r2SCAN gives ordered Sn0.25Si0.25Ge0.5 (space group #160) (under 0.5 GPa pressure) a relative volume variation of -0.747 %.
r2SCAN predicts that TiSi3C4 (space group #160) (under 8 GPa pressure) has a relative volume variation of -3.527 %.
r2SCAN gives GaAlN2 (space group P4/nmm) (at 2 GPa) a relative volume variation of -0.751 %.
r2SCAN predicts that B2PAs (space group #115) (under 12 GPa pressure) has a relative volume variation of -6.520 %.
r2SCAN gives CoNiGe4 (space group #166) (under 5 GPa pressure) a relative volume variation of -3.451 %.
r2SCAN predicts that Be2SSe (space group P-4m2) (at 2 GPa) has a relative volume variation of -2.152 %.
r2SCAN gives HfNbO4 (space group #119) (under 8 GPa pressure) a relative volume variation of -4.509 %.
r2SCAN predicts that MgHgS2 (space group R3m) (at 3 GPa) has a relative volume variation of -4.485 %.
r2SCAN predicts that AlB4P3As2 (space group #160) (under 1.5 GPa pressure) has a relative volume variation of -1.113 %.
r2SCAN+rVV10 gives CoI3 (space group #148) (under 3 GPa pressure) a relative volume variation of -10.08 %.
r2SCAN gives InGa2P2As (space group #119) (under 3 GPa pressure) a relative volume variation of -3.595 %.
r2SCAN gives YPd2Al (space group P63/mmc) (at 6 GPa) a relative volume variation of -4.691 %.
r2SCAN+D3(BJ) gives ordered Zr0.75Ti0.25S2 (space group #166) (under 2 GPa pressure) a relative volume variation of -5.025 %.
HSE06 gives MgLi2SnTe4 (space group #82) (under 2 GPa pressure) a relative volume variation of -6.682 %.
r2SCAN gives NiAs-type titanium monoarsenide (space group #194) (under 2 GPa pressure) a relative volume variation of -1.560 %.
PBEsol predicts that Nd2AuZnSi2 (space group P-6m2) (at 4 GPa) has a relative volume variation of -4.989 %.